Computed values

| Compound | System | Theory | Remark | Result |
|---|---|---|---|---|
| SiH₃(NiPr₂)(ads) on freestanding ML-WS₂ | coverage 0.72 per nm², intact | r2SCAN+rVV10 | - | deformation energy of the surface 0.00 eV; deformation energy of the adsorbate 0.01 eV; interaction energy of the deformed adsorbate and surface -0.54 eV; nonlocal dispersion term of the adsorption energy -0.42 eV |
| acetylacetone (enol) adsorbed on InP(100)-(2×2), ending in P dimers with one H each | coverage 0.72 per nm², intact | r2SCAN+rVV10 | - | deformation energy of the surface 0.03 eV; deformation energy of the adsorbate 0.02 eV; interaction energy of the deformed adsorbate and surface -0.88 eV; nonlocal dispersion term of the adsorption energy -0.41 eV |
| GaMe3 adsorbed on α-quartz SiO2(10-10) with 7.6 vicinal silanols per nm² | coverage 0.76 per nm², intact | r2SCAN+rVV10 | - | deformation energy of the surface 0.24 eV; deformation energy of the adsorbate 0.11 eV; interaction energy of the deformed adsorbate and surface -1.12 eV; nonlocal dispersion term of the adsorption energy -0.31 eV |
| CF₂ adsorbed on GaN(0001) with 3/4 ML Cl (three Cl per four top Ga atoms) | coverage 0.95 per nm², intact | r2SCAN+rVV10 | the slab has an unscreened polarization field; a bond of the surface opens | deformation energy of the surface 1.33 eV; deformation energy of the adsorbate 0.09 eV; interaction energy of the deformed adsorbate and surface -2.39 eV; nonlocal dispersion term of the adsorption energy -0.25 eV; zero-point energy change on adsorption 0.10 eV; highest harmonic wavenumber of the adsorbate 1217 cm-1 |
| SiH2Cl2 adsorbed on bare Cu(110) | coverage 0.93 per nm², intact | r2SCAN+rVV10 | at best metastable, as a reacted form is lower in r2SCAN+rVV10 | deformation energy of the surface 0.13 eV; deformation energy of the adsorbate 3.41 eV; interaction energy of the deformed adsorbate and surface -4.92 eV; nonlocal dispersion term of the adsorption energy -0.47 eV; zero-point energy change on adsorption -0.04 eV; highest harmonic wavenumber of the adsorbate 1448 cm-1 |
| trisilylamine adsorbed on Si(111), with one Cl on each top Si atom | coverage 0.87 per nm², intact | r2SCAN+rVV10 | - | deformation energy of the surface 0.00 eV; deformation energy of the adsorbate 0.02 eV; interaction energy of the deformed adsorbate and surface -0.36 eV; nonlocal dispersion term of the adsorption energy -0.27 eV |
| NO/In₀.₅Ga₀.₅As(110), clean surface | coverage 0.69 per nm², intact | r2SCAN+rVV10 | the alloy is an ordered stand-in; a bond of the surface opens | deformation energy of the surface 2.05 eV; deformation energy of the adsorbate 2.02 eV; interaction energy of the deformed adsorbate and surface -4.58 eV; nonlocal dispersion term of the adsorption energy -0.12 eV; zero-point energy change on adsorption 0.05 eV; highest harmonic wavenumber of the adsorbate 872 cm-1 |
| MoO₂Cl₂ adsorbed on Ge(100)-(2×1) with one SH and one H per dimer, all SH on the same side of the row | coverage 0.78 per nm², intact | r2SCAN+rVV10 | - | deformation energy of the surface 0.16 eV; deformation energy of the adsorbate 0.50 eV; interaction energy of the deformed adsorbate and surface -1.32 eV; nonlocal dispersion term of the adsorption energy -0.40 eV; zero-point energy change on adsorption 0.02 eV; highest harmonic wavenumber of the adsorbate 1000 cm-1 |